DFT results

Zr3HfC3N [R3m]
functional: r2SCAN
remark: metallic, and in good metals electrons carry most of the heat
bulk-to-shear modulus ratio: 1.30
longitudinal speed of sound: 7.72 km/s
transverse sound velocity: 4.76 km/s
mean sound speed: 5.25 km/s
Debye temp.: 671 K
amorphous limit of the lattice thermal conductivity: 1.8 W/mK

InAuPt2 [P4/mmm]
functional: r2SCAN
CIE L*: 82
a* value: 0.00
b*: 5
chroma in the CIE L*a*b* colour space: 5

SnPdRhLa [P-3m1]
functional: r2SCAN
interband imaginary permittivity ε″ at 0.5 eV: 63
interband imaginary permittivity ε″ at 0.75 eV: 22
interband imaginary permittivity ε″ at 1 eV: 14
interband imaginary permittivity ε″ at 1.25 eV: 17
interband imaginary permittivity ε″ at 1.5 eV: 14
interband imaginary permittivity ε″ at 2 eV: 11

Ag2RbPS4 [I-42m]
functional: r2SCAN with spin–orbit coupling
valence-band spin splitting Δ_v: 0.00 meV
CB spin splitting: 0.00 meV